Calculated properties

Mg8HfZr3Pb4 (space group I4/mmm) by DFT (LDA) (remark: doubtful: it includes the strain energy of another functional's geometry) => ΔE_mix vs. P4/mmm Mg2HfPb and P4/mmm Mg2ZrPb -0.293 meV/atom